First-principles data

crystal, system, method, remark, result
Si_Al defect near the interface between amorphous Al₂O₃ and the amorphous SiO₂ beneath it, "4-coordinated site (all O) in amorphous Al₂O₃, 1.7 Å away from interface 2", HSE06, one site in one model; a metastable level; includes a wider rearrangement of the stack; not converged with the cell's size; an unsure charge correction; this method missed its lab check, "ε(0/-1) − E_VBM, a-Al₂O₃ 3.61 eV; trap level (0/-1) below EC of a-Al₂O₃ 1.83 eV; ε(0/-1) − E_VBM, a-SiO₂ 4.10 eV; trap level (0/-1) below EC of a-SiO₂ 3.38 eV"
interstitial H near the interface of Al2O3 on In-terminated InAs(001), "2.1 Å into the InAs from interface 2, the lower cation-terminated (001) face of InAs against Al2O3, bonded to 1 As at charge +1, bonded to 1 In at charge -1", HSE06, one site in one model; one charge is only metastable; includes a wider rearrangement of the stack; not converged with the cell's size; a charge may be bound only by the small cell; this method missed its lab check, "ε(0/-1) − E_VBM, a-Al₂O₃ 2.17 eV; trap level (0/-1) below EC of a-Al₂O₃ 3.27 eV"